- ReTe2 (P63/mmc): LDA N(E) within ~0.2 eV of E_F 0.854 states/eV per atom
- chalcopyrite copper aluminium diselenide: PBEsol density 4.817 g/cm3, average nearest-neighbor distance ⟨d_NN⟩ 2.402 Å, unit-cell parameter a 5.569 Å, c 11.05 Å, Al-site bond length averaged over the 4 nearest neighbours 2.412 Å [observed: density 4.7 g/cm³ (chalcopyrite), a = 5.617, c = 10.92 Å (chalcopyrite, 298 K)]
- Pb2ZnF6 (I4/mmm): rVV10 m_e* 0.83 mₑ
- Tl2Ba2CuO6 (I4/mmm), +1.5% biaxial strain in the (100) plane: PBE c 24.20 Å, density 7.543 g/cm3, average nearest-neighbor distance ⟨d_NN⟩ 2.145 Å, minimum first-shell coordination distance d_min of Cu 1.933 Å, distance from Cu to its farthest first-shell neighbor 1.983 Å [observed: unstrained Tl2Ba2CuO6 (I4/mmm): a = 3.866, c = 23.239 Å (O6+delta), density 8.06 g/cm³]
- Ge2CO2 (I-4m2, #119), +0.5% equibiaxial strain in (001): r2SCAN+D3(BJ) calculated minimum vertical band gap 1.951 eV
- PtNiCu2Al4 (Pmm2, #25): r2SCAN (remark: doubtful: it includes the strain energy of another functional's geometry) heat of formation -0.54 eV/atom
- GaAl2N3 (Cm, #8): PET-OMat-S (machine-learned potential) heat of formation -1.14 eV/atom
- InGaP2 (Cm), at 1 GPa: r2SCAN directional harmonic mean hole mass ⟨1/m_h*⟩⁻¹ 0.214 mₑ